Relaxed structures from a DFT study of Zn on Al's site near the interface of amorphous Al2O3 on amorphous InGaZnO4

They can include metastable forms and reference structures, such as a clean host or a free molecule. Learned potentials proposed many of the starting structures, and made any amorphous part.

A periodic cell (Al51Ga20In20O158Zn21, charge -1), relaxed in r2SCAN:
270
Lattice="11 0 0 0 11 0 0 0 25.6374" pbc="T T T"
O 0.285 9.901 0.219
Ga 8.289 3.725 0.287
O 7.577 9.477 0.251
In 2.569 3.954 0.488
Zn 6.871 0.238 0.625
Zn 3.592 0.536 0.704
O 5.728 7.172 0.671
O 8.973 5.308 1.046
Ga 5.694 5.287 1.087
In 3.597 7.521 1.083
O 1.398 7.701 1.125
In 9.419 9.092 1.087
O 5.846 3.229 1.171
In 10.95 6.127 1.154
O 3.838 5.393 1.319
O 3.08 2.218 1.624
O 9.057 2.647 1.593
Zn 10.966 2.87 1.623
O 3.364 9.77 1.57
O 0.404 0.951 1.718
Zn 1.49 9.644 1.807
O 5.671 0.317 2.196
O 0.903 4.451 2.183
O 9.684 7.504 2.533
Ga 5.818 2.096 2.561
O 8.853 10.514 2.607
O 6.424 5.559 2.87
Zn 8.461 5.775 2.899
Ga 10.43 0.302 3.121
O 4.389 7.723 3.09
Ga 2.899 2.028 3.42
In 4.386 9.912 3.43
Zn 8.855 2.846 3.505
O 0.466 9.713 3.484
O 1.141 6.71 3.693
O 7.165 1.999 3.821
O 4.64 2.696 3.886
Ga 10.807 7.953 3.942
Zn 5.038 4.712 4.009
Ga 1.354 4.858 3.959
O 2.973 0.352 4.108
O 9.309 4.551 4.222
Zn 2.959 7.125 4.277
In 6.128 7.379 4.28
O 10.092 1.508 4.438
O 1.691 2.99 4.359
O 6.172 9.463 4.4
In 7.614 10.953 4.376
O 3.233 5.188 4.548
O 7.997 6.967 5.035
Zn 1.68 10.172 4.99
O 3.07 8.852 5.113
Ga 5.763 2.403 5.503
O 6.22 4.211 5.541
Zn 0.108 2.788 5.605
O 10.749 8.109 5.736
O 8.93 10.186 5.813
O 0.819 4.841 5.855
In 8.296 5.041 5.944
O 6.708 0.956 6.071
O 5.138 6.818 6.091
In 2.786 3.994 6.303
O 4.161 2.298 6.542
Zn 0.364 6.503 6.684
In 8.784 8.252 6.663
O 1.006 10.712 6.735
In 4.015 8.329 6.905
In 9.952 0.415 7.125
Zn 2.787 0.888 7.061
O 1.502 2.477 7.119
O 9.742 2.547 7.111
O 4.223 10.429 7.324
Zn 5.65 5.382 7.386
O 9.488 6.287 7.356
O 1.879 7.606 7.543
O 7.483 4.5 7.798
O 7.037 8.817 7.756
Ga 0.951 9.192 7.811
In 6.428 10.864 7.786
O 3.961 4.501 7.957
O 10.214 9.002 8.414
Ga 4.386 2.735 8.492
O 8.393 0.431 8.558
O 6.066 1.969 8.639
In 8.069 2.632 8.559
In 0.266 3.083 8.7
Zn 8.596 5.61 9.008
O 4.246 8.345 9.007
O 3.296 1.218 9.101
Ga 3.909 10.243 9.23
O 10.911 1.046 9.301
O 5.928 6.066 9.287
O 2.005 9.752 9.319
Zn 2.351 7.63 9.528
O 9.535 3.923 9.619
In 6.34 8.132 9.593
O 5.673 10.508 9.845
Zn 1.608 0.518 10.01
O 1.609 3.91 10.012
Ga 10.032 8.053 10.036
O 8.393 7.16 10.169
O 0.54 7.048 10.296
O 4.527 3.403 10.353
Ga 4.744 5.269 10.421
In 9.349 0.355 10.544
Zn 6.024 1.446 10.562
O 7.965 1.934 10.726
O 3.239 6.444 10.758
Ga 2.846 2.998 11.1
O 9.794 9.467 11.277
In 1.366 5.508 11.519
O 2.072 1.423 11.626
In 9.254 3.321 11.673
O 6.019 8.371 11.685
O 3.505 9.372 11.846
Zn 7.381 6.574 11.978
Ga 4.318 7.54 11.998
O 5.38 5.901 12.088
O 5.321 1.104 12.285
Zn 5.301 10.168 12.325
O 10.122 1.304 12.443
O 2.825 4.232 12.425
O 10.833 4.416 12.409
O 7.962 4.756 12.364
Ga 0.924 1.273 13.033
Ga 9.911 8.859 13.048
O 0.618 8.155 13.198
O 8.36 7.784 13.252
Ga 2.323 9.098 13.271
Zn 4.223 4.929 13.488
O 3.325 7.382 13.535
Ga 5.937 2.002 13.71
O 7.829 2.347 13.874
O 5.75 3.793 13.913
O 1.392 10.714 13.858
Al 7.532 4.17 13.951
Al 0.156 4.197 14.129
O 6.332 10.149 14.119
O 0.811 2.569 14.301
O 1.399 5.358 14.39
Ga 7.151 8.524 14.418
O 9.508 9.948 14.49
In 9.221 1.034 14.745
O 9.498 4.338 14.87
Zn 0.784 7.126 14.86
O 7.331 5.576 15.052
O 3.087 9.297 15.068
O 4.109 5.711 15.337
O 5.696 7.623 15.324
O 5.276 1.461 15.38
Al 3.716 7.588 15.36
Al 1.845 10.413 15.618
Al 8.965 5.879 15.703
O 10.019 7.26 15.654
Al 6.136 10.945 15.711
O 2.96 3.385 15.813
Al 5.766 5.758 15.946
Al 2.392 5.115 15.957
Al 1.299 2.502 16.105
Al 9.695 8.975 16.063
O 7.784 0.36 16.211
O 2.159 6.996 16.185
O 7.921 8.607 16.172
O 2.129 0.974 16.277
O 10.373 1.861 16.296
Al 4.504 2.78 16.407
O 0.367 9.651 16.36
O 0.531 4.147 16.506
Al 9.762 3.483 16.824
O 5.679 4.102 16.785
O 5.466 9.829 16.861
Al 6.382 8.209 17.039
O 7.998 2.8 17.263
O 8.872 5.072 17.265
O 4.156 7.719 17.372
O 6.597 6.378 17.465
Al 7.204 4.327 17.668
O 2.639 10.146 17.689
Al 7.876 1.142 17.794
O 2.562 5.147 17.802
O 4.226 1.9 17.905
Al 4.138 9.372 17.898
Al 2.571 1.014 18.143
O 1.435 2.455 18.123
Al 2.68 6.886 18.102
Al 0.894 9.548 18.08
Al 1.115 4.291 18.449
O 10.095 9.045 18.539
O 10.191 3.394 18.628
O 1.324 7.941 18.595
O 6.464 0.544 18.674
O 9.3 0.778 18.777
O 0.057 5.693 18.846
O 6.777 8.521 18.765
O 0.79 0.13 18.92
Al 10.859 1.757 18.881
Al 7.194 6.786 19.181
Al 9.415 5.001 19.262
Al 10.664 7.384 19.269
O 7.428 4.706 19.382
O 8.917 6.79 19.407
Al 5.071 1.51 19.461
O 4.537 9.373 19.655
Al 9.455 10.255 19.677
O 3.418 6.762 19.829
Al 6.366 9.977 19.826
O 3.304 0.859 19.88
O 1.842 4.207 20.251
O 5.933 2.8 20.441
O 5.926 6.394 20.373
O 0.431 1.845 20.594
O 7.972 10.198 20.552
Al 4.787 7.748 20.691
Al 0.958 0.118 20.795
Al 6.11 4.624 20.787
O 5.534 0.365 20.898
Al 2.914 5.47 20.906
O 2.072 9.716 20.883
O 9.757 4.675 20.985
O 0.074 7.438 21.002
Al 3.743 10.468 20.962
O 10.418 10.306 21.121
Al 1.331 3.026 21.456
O 6.162 8.787 21.468
O 4.327 4.581 21.586
Al 6.556 1.667 21.805
Al 0.051 5.752 21.823
Al 1.655 8.111 21.753
O 3.605 8.177 22.005
O 1.831 6.239 22.087
O 8.231 2.318 22.231
Al 7.564 9.598 22.158
O 7.161 4.844 22.302
Al 8.826 4.156 22.394
O 2.693 2.421 22.486
O 1.002 0.359 22.61
O 0.492 3.986 22.64
O 3.85 10.897 22.768
Al 4.113 3.399 22.896
Al 10.584 10.176 22.91
O 6.974 0.098 23.025
O 9.027 9.049 23.022
O 5.595 2.444 23.106
O 9.804 5.913 23.131
Al 2.469 0.838 23.332
O 0.73 8.764 23.277
Al 4.147 7.868 23.628
Al 6.574 5.743 23.717
O 5.012 6.393 23.651
Al 5.334 10.794 23.729
Al 8.669 1.677 23.849
Al 9.284 7.436 23.785
O 9.966 0.5 24.194
O 9.301 3.508 24.171
O 7.579 7.143 24.204
Al 0.084 3.938 24.314
O 5.367 9.094 24.255
O 4.04 3.496 24.669
O 2.836 8.034 24.763
O 2.166 0.552 25.002
Al 5.697 2.663 24.995
Al 1.048 8.361 25.014
O 6.692 4.583 25.088
O 5.171 0.825 25.167
O 7.48 1.943 25.163
O 0.992 5.141 25.211
Al 6.573 8.208 25.214
O 0.555 2.571 25.328
O 10.25 7.657 25.262
Al 0.442 0.738 25.489

A periodic cell (Al51Ga20In20O158Zn21, net moment 1 μB), relaxed in r2SCAN:
270
Lattice="11 0 0 0 11 0 0 0 25.6374" pbc="T T T"
O 7.589 9.471 0.249
O 0.297 9.907 0.23
Ga 8.306 3.723 0.317
In 2.579 3.954 0.494
Zn 6.946 0.24 0.699
Zn 3.568 0.551 0.706
O 5.728 7.169 0.669
Ga 5.707 5.287 1.087
O 8.982 5.303 1.083
In 3.601 7.512 1.095
O 1.41 7.713 1.142
In 9.434 9.097 1.072
O 5.858 3.221 1.183
In 10.957 6.135 1.169
O 3.852 5.383 1.325
O 3.099 2.218 1.646
O 9.085 2.644 1.625
Zn 10.991 2.886 1.644
O 3.369 9.809 1.598
O 0.405 0.961 1.747
Zn 1.491 9.655 1.826
O 0.932 4.469 2.178
O 5.834 0.291 2.363
O 9.666 7.525 2.528
O 8.812 10.583 2.515
Ga 5.819 2.119 2.587
O 6.425 5.554 2.868
Zn 8.465 5.799 2.938
Ga 10.384 0.312 3.12
O 4.356 7.711 3.091
Ga 2.878 2.047 3.442
Zn 8.873 2.872 3.528
O 0.422 9.731 3.474
In 4.31 9.901 3.484
O 1.105 6.725 3.688
O 7.173 2.095 3.842
O 4.626 2.706 3.901
Ga 10.775 7.973 3.943
Zn 5.024 4.717 3.987
Ga 1.361 4.886 3.959
O 2.939 0.385 4.159
In 7.425 10.944 4.197
O 1.654 3.024 4.346
O 9.371 4.557 4.255
Zn 2.922 7.134 4.272
In 6.087 7.354 4.295
O 10.11 1.471 4.525
O 6.053 9.425 4.495
O 3.232 5.203 4.551
O 7.976 6.94 5.003
Zn 1.612 10.208 5.002
O 2.991 8.871 5.082
Ga 5.761 2.453 5.515
O 6.205 4.264 5.548
Zn 0.122 2.945 5.613
O 8.798 10.127 5.581
O 10.708 8.149 5.73
O 0.86 4.919 5.881
O 6.687 0.968 6.009
In 8.307 5.037 5.957
O 5.078 6.844 6.105
In 2.807 4.075 6.354
In 9.789 0.56 6.65
O 4.168 2.371 6.568
In 8.744 8.274 6.621
Zn 0.348 6.572 6.708
O 0.871 10.798 6.698
In 3.95 8.376 6.875
Zn 2.763 0.955 7.027
O 1.515 2.537 7.118
O 9.733 2.667 7.053
O 4.174 10.481 7.264
Zn 5.649 5.421 7.377
O 9.466 6.313 7.353
O 1.822 7.726 7.532
O 7.035 8.852 7.737
In 6.428 10.89 7.722
O 7.465 4.513 7.806
Ga 0.857 9.312 7.818
O 3.975 4.544 8.031
O 8.464 0.5 8.355
O 10.136 9.023 8.408
Ga 4.389 2.755 8.527
O 6.072 1.988 8.647
In 8.078 2.655 8.55
In 0.25 3.076 8.693
Zn 8.579 5.616 9.005
O 4.218 8.407 8.976
O 3.303 1.236 9.104
Ga 3.901 10.306 9.165
O 5.919 6.118 9.27
O 1.974 9.816 9.3
O 10.963 1.166 9.493
Zn 2.327 7.725 9.504
O 9.528 3.935 9.635
In 6.308 8.182 9.567
O 5.692 10.516 9.772
O 1.618 3.904 9.992
Ga 9.981 8.047 9.986
Zn 1.647 0.547 10.088
O 0.506 7.074 10.22
O 8.354 7.16 10.165
In 9.335 0.296 10.359
O 4.503 3.427 10.396
Ga 4.704 5.298 10.351
Zn 6.049 1.411 10.553
O 7.999 1.865 10.691
O 3.206 6.481 10.704
Ga 2.83 3.031 11.146
O 9.754 9.475 11.222
In 1.304 5.522 11.37
O 2.126 1.443 11.707
In 9.269 3.272 11.685
O 5.982 8.391 11.666
O 3.471 9.37 11.849
Zn 7.354 6.551 11.917
O 5.348 5.907 12.046
Ga 4.288 7.546 11.958
O 5.311 1.074 12.262
O 7.927 4.715 12.314
Zn 5.272 10.153 12.335
O 2.731 4.322 12.433
O 10.826 4.465 12.407
O 10.104 1.346 12.575
Ga 9.864 8.873 12.977
Ga 0.926 1.27 13.072
O 0.589 8.165 13.113
O 8.328 7.774 13.203
Ga 2.308 9.105 13.271
Zn 4.162 5.007 13.471
O 3.328 7.356 13.523
Ga 5.867 1.965 13.713
O 7.745 2.367 13.885
O 5.616 3.764 13.862
Al 7.363 4.152 13.855
O 1.389 10.7 13.886
Al 0.2 4.179 14.098
O 6.302 10.123 14.128
O 0.935 2.607 14.303
O 1.495 5.345 14.391
Ga 7.121 8.496 14.376
O 9.521 9.953 14.429
In 9.204 1.062 14.7
Zn 0.732 7.086 14.69
O 9.608 4.317 14.91
O 7.319 5.51 15.02
O 3.062 9.252 15.074
Al 3.711 7.556 15.341
O 5.701 7.596 15.338
O 5.271 1.421 15.399
O 4.1 5.701 15.379
O 10.01 7.225 15.545
Al 1.843 10.389 15.645
Al 8.967 5.827 15.653
Al 6.141 10.909 15.728
O 3.003 3.356 15.863
Al 9.72 8.954 15.943
Al 2.421 5.05 16.035
Al 5.771 5.742 15.964
O 2.04 6.929 16.026
Al 1.331 2.482 16.116
O 7.961 8.597 16.117
O 7.797 0.335 16.193
O 10.413 1.871 16.244
O 2.142 0.948 16.297
Al 4.537 2.742 16.44
O 0.354 9.614 16.372
O 0.623 4.158 16.533
Al 9.804 3.489 16.788
O 5.708 4.078 16.791
O 5.474 9.756 16.867
Al 6.487 8.208 17.03
O 8.04 2.764 17.25
O 8.875 5.065 17.243
O 3.979 7.667 17.337
O 6.595 6.391 17.462
Al 7.243 4.27 17.664
O 2.642 10.115 17.693
Al 7.904 1.108 17.784
O 2.587 5.164 17.849
O 4.245 1.867 17.935
Al 4.129 9.315 17.898
O 1.461 2.441 18.145
Al 0.891 9.52 18.101
Al 2.58 0.98 18.169
Al 2.724 6.834 18.32
Al 1.127 4.27 18.478
O 10.217 3.384 18.608
O 1.346 7.893 18.574
O 10.146 9.019 18.63
O 6.486 0.511 18.665
O 9.327 0.754 18.77
O 6.828 8.504 18.762
O 0.817 0.119 18.924
Al 10.877 1.743 18.888
O 0.073 5.673 18.864
Al 7.211 6.755 19.184
Al 9.433 4.973 19.276
Al 10.67 7.359 19.298
O 7.444 4.674 19.373
O 8.931 6.756 19.423
Al 5.09 1.467 19.483
O 4.56 9.31 19.653
Al 9.473 10.248 19.708
Al 6.39 9.95 19.827
O 3.32 0.81 19.903
O 3.45 6.727 19.946
O 1.858 4.208 20.293
O 5.946 6.36 20.375
O 5.955 2.76 20.466
O 0.444 1.834 20.599
O 7.986 10.198 20.571
Al 0.982 0.105 20.802
Al 6.135 4.587 20.8
Al 4.842 7.726 20.761
O 5.553 0.316 20.9
O 2.075 9.682 20.884
O 9.778 4.645 20.998
Al 2.937 5.429 21.014
O 0.117 7.402 21.018
Al 3.761 10.412 20.99
O 10.433 10.313 21.146
Al 1.338 3.004 21.48
O 6.208 8.749 21.478
O 4.364 4.541 21.627
Al 6.581 1.624 21.828
Al 1.671 8.102 21.793
Al 0.076 5.726 21.85
O 3.636 8.218 22.031
O 1.858 6.234 22.162
Al 7.587 9.588 22.178
O 8.248 2.303 22.256
O 7.177 4.824 22.315
Al 8.843 4.142 22.412
O 2.708 2.408 22.5
O 1.027 0.351 22.612
O 0.509 3.974 22.662
O 3.878 10.894 22.797
Al 4.142 3.351 22.923
Al 10.604 10.179 22.929
O 6.986 0.081 23.042
O 9.051 9.043 23.038
O 5.61 2.381 23.14
O 9.815 5.899 23.14
Al 2.487 0.826 23.342
O 0.75 8.766 23.295
O 5.03 6.402 23.625
Al 6.587 5.735 23.724
Al 4.167 7.879 23.655
Al 9.299 7.425 23.795
Al 5.356 10.802 23.779
Al 8.694 1.682 23.877
O 9.992 0.505 24.211
O 9.317 3.506 24.194
O 7.594 7.133 24.214
Al 0.097 3.942 24.337
O 5.386 9.094 24.272
O 4.062 3.467 24.691
O 2.852 8.039 24.783
O 2.166 0.555 25.009
Al 5.72 2.64 25.029
Al 1.063 8.363 25.031
O 6.704 4.579 25.101
O 7.508 1.937 25.196
O 1.004 5.153 25.219
Al 6.589 8.202 25.224
O 5.207 0.801 25.251
O 10.27 7.652 25.267
O 0.575 2.58 25.352
Al 0.447 0.746 25.511

A periodic cell (Al51Ga20In20O158Zn21, charge +1), relaxed in HSE06:
270
Lattice="11 0 0 0 11 0 0 0 25.6374" pbc="T T T"
O 7.563 9.474 0.211
O 0.241 9.904 0.196
Ga 8.295 3.759 0.296
In 2.572 3.976 0.491
O 5.685 7.202 0.633
Zn 6.915 0.242 0.669
Zn 3.52 0.576 0.674
In 9.394 9.083 1.034
Ga 5.676 5.321 1.059
O 8.972 5.335 1.063
In 10.945 6.137 1.131
In 3.567 7.539 1.058
O 1.38 7.72 1.102
O 5.819 3.238 1.163
O 3.825 5.417 1.286
O 3.046 2.233 1.645
O 9.077 2.694 1.607
Zn 10.992 2.894 1.605
O 3.32 9.844 1.593
O 0.367 0.955 1.703
Zn 1.44 9.665 1.792
O 0.918 4.493 2.167
O 5.816 0.318 2.343
O 9.655 7.547 2.499
O 8.779 10.583 2.465
Ga 5.798 2.142 2.567
O 6.38 5.589 2.84
Zn 8.439 5.82 2.913
Ga 10.345 0.309 3.07
O 4.292 7.733 3.057
Ga 2.851 2.059 3.446
Zn 8.858 2.889 3.51
O 0.4 9.749 3.466
In 4.243 9.913 3.475
O 1.07 6.733 3.701
O 7.15 2.115 3.822
O 4.605 2.712 3.888
Ga 10.751 7.995 3.921
Zn 5.001 4.717 3.967
Ga 1.353 4.898 3.961
In 7.356 10.948 4.117
O 2.908 0.404 4.185
O 9.331 4.581 4.246
O 1.62 3.043 4.336
Zn 2.888 7.14 4.252
In 6.017 7.37 4.253
O 6.001 9.429 4.428
O 10.105 1.48 4.471
O 3.219 5.207 4.567
O 7.897 6.94 4.965
Zn 1.572 10.212 5.028
O 2.947 8.871 5.087
Ga 5.757 2.477 5.495
O 6.191 4.292 5.532
O 8.726 10.118 5.482
Zn 0.166 2.983 5.659
O 10.623 8.167 5.709
O 0.889 4.96 5.914
In 8.288 5.064 5.935
O 6.633 0.957 5.956
O 5.045 6.886 6.085
In 2.834 4.132 6.405
In 9.758 0.572 6.468
In 8.644 8.269 6.508
O 4.207 2.439 6.599
Zn 0.309 6.623 6.702
O 0.793 10.794 6.718
In 3.89 8.383 6.873
Zn 2.833 1.012 7.026
O 9.81 2.628 7.059
O 1.572 2.576 7.154
O 4.172 10.486 7.23
Zn 5.671 5.438 7.324
O 9.408 6.387 7.339
O 1.738 7.8 7.592
In 6.437 10.893 7.669
O 7.514 4.464 7.767
O 7.093 8.875 7.776
Ga 0.836 9.403 7.943
O 4.026 4.569 8.08
O 8.494 0.491 8.183
In 8.144 2.618 8.535
Ga 4.455 2.766 8.582
O 6.137 1.996 8.695
In 0.296 3.03 8.738
O 10.174 9.193 8.735
O 4.229 8.418 8.948
Zn 8.576 5.61 8.984
O 3.361 1.248 9.096
Ga 3.938 10.326 9.122
O 5.994 6.158 9.194
O 2.036 9.873 9.343
Zn 2.356 7.762 9.548
O 9.547 3.891 9.633
In 6.323 8.198 9.592
O 0.017 1.212 9.696
O 5.732 10.503 9.705
In 9.425 10.995 10.038
O 1.631 3.893 10.066
Zn 1.746 0.597 10.162
Ga 4.746 5.334 10.236
Ga 10.026 8.003 10.192
O 8.42 7.085 10.254
O 4.512 3.483 10.426
O 0.589 7.098 10.365
Zn 6.218 1.288 10.579
O 8.181 1.621 10.619
O 3.27 6.468 10.691
Ga 2.875 3.092 11.234
In 1.361 5.51 11.426
O 9.826 9.439 11.414
In 9.353 3.089 11.632
O 5.95 8.464 11.657
O 2.24 1.474 11.784
Ga 4.332 7.535 11.947
O 3.432 9.319 11.912
O 5.472 5.911 11.951
Zn 7.515 6.352 11.985
O 5.353 1.111 12.272
O 10.878 4.442 12.445
O 8.071 4.518 12.399
Zn 5.208 10.179 12.402
O 2.752 4.355 12.566
O 10.207 1.43 12.803
Ga 1.026 1.22 13.116
Ga 9.904 8.813 13.173
Zn 4.407 4.918 13.313
O 8.361 7.712 13.262
Ga 2.274 8.963 13.308
O 0.58 8.009 13.44
O 3.332 7.246 13.485
Ga 5.933 2.014 13.717
O 7.758 2.161 13.911
O 1.422 10.622 13.886
O 5.864 3.834 14.042
Al 0.014 3.913 14.066
Al 7.768 4.026 14.059
O 6.339 10.083 14.148
O 1.051 2.547 14.366
Ga 7.138 8.46 14.373
O 9.486 9.856 14.648
In 9.273 0.996 14.755
O 9.454 3.781 14.882
O 7.507 5.542 15.059
O 3.135 9.192 15.052
Zn 0.703 7.216 15.235
Al 3.797 7.507 15.244
O 0.915 4.975 15.266
O 4.192 5.621 15.274
O 5.696 7.523 15.263
O 5.308 1.409 15.395
Al 1.944 10.357 15.615
Al 6.188 10.902 15.711
Al 5.869 5.55 15.766
O 3.038 3.35 15.914
Al 1.399 2.418 16.131
Al 2.695 5.072 16.093
O 2.318 6.89 16.141
O 10.033 7.257 16.091
O 7.898 8.319 16.193
O 7.846 0.218 16.268
O 2.246 0.911 16.293
Al 8.479 6.446 16.304
Al 9.715 9.013 16.289
O 0.482 9.585 16.342
O 10.493 1.793 16.399
O 0.527 4.158 16.412
Al 4.571 2.68 16.45
Al 9.656 3.403 16.717
O 5.707 4.046 16.817
O 5.481 9.773 16.827
Al 6.232 8.107 17.028
O 7.988 2.692 17.286
O 8.856 4.977 17.262
O 6.76 6.322 17.348
O 4.27 7.665 17.445
Al 7.217 4.209 17.713
O 2.705 10.096 17.701
Al 7.872 1.042 17.825
O 2.59 5.128 17.874
Al 4.198 9.348 17.928
O 4.272 1.845 17.953
O 1.506 2.492 18.063
Al 0.979 9.541 18.056
Al 2.616 0.977 18.169
Al 2.761 6.872 18.171
O 10.087 9.075 18.403
O 10.271 3.399 18.512
O 1.343 7.905 18.522
Al 1.187 4.258 18.613
O 6.458 0.466 18.692
Al 10.874 1.728 18.733
O 6.728 8.437 18.743
O 0.848 0.141 18.836
O 9.317 0.752 18.779
O 0.111 5.658 18.844
Al 9.451 4.967 19.183
Al 7.197 6.732 19.187
O 8.942 6.774 19.222
Al 10.695 7.353 19.188
O 7.416 4.701 19.385
Al 5.089 1.454 19.513
O 4.546 9.348 19.679
Al 9.464 10.23 19.653
Al 6.369 9.912 19.843
O 3.307 0.826 19.91
O 3.418 6.742 19.88
O 1.87 4.188 20.317
O 5.916 6.356 20.355
O 0.454 1.856 20.477
O 5.944 2.77 20.459
O 7.99 10.123 20.526
Al 0.979 0.137 20.733
Al 4.808 7.729 20.721
Al 6.103 4.593 20.817
O 2.056 9.703 20.838
O 5.551 0.327 20.92
O 9.735 4.69 20.922
O 0.066 7.445 20.924
Al 2.921 5.466 20.985
Al 3.738 10.42 20.994
O 10.452 10.293 21.058
Al 1.29 2.982 21.478
O 6.187 8.749 21.458
O 4.333 4.559 21.622
Al 1.628 8.127 21.733
Al 6.571 1.647 21.834
Al 0.02 5.766 21.773
O 3.598 8.216 21.992
O 1.788 6.258 22.088
O 8.234 2.335 22.242
Al 7.562 9.597 22.162
O 7.157 4.841 22.308
Al 8.842 4.189 22.382
O 0.989 0.403 22.536
O 2.664 2.434 22.509
O 0.413 3.969 22.61
O 3.839 10.91 22.779
Al 4.11 3.364 22.918
Al 10.585 10.2 22.865
O 6.973 0.095 23.017
O 9.041 9.063 22.991
O 5.578 2.392 23.128
O 9.761 5.935 23.055
O 0.729 8.795 23.243
Al 2.441 0.835 23.315
O 5.013 6.437 23.598
Al 4.138 7.907 23.622
Al 6.563 5.758 23.712
Al 5.332 10.835 23.746
Al 9.271 7.448 23.756
Al 8.681 1.722 23.861
O 9.97 0.523 24.153
O 9.293 3.544 24.181
O 7.569 7.163 24.179
O 5.357 9.124 24.229
Al 0.083 3.924 24.307
O 4.04 3.482 24.68
O 2.822 8.061 24.75
O 2.116 0.535 24.97
Al 5.697 2.652 25.02
Al 1.029 8.381 24.99
O 6.683 4.616 25.101
O 5.178 0.816 25.228
O 7.488 1.963 25.174
O 0.987 5.125 25.195
O 10.254 7.65 25.216
Al 6.55 8.223 25.183
O 0.54 2.563 25.312
Al 0.402 0.741 25.476
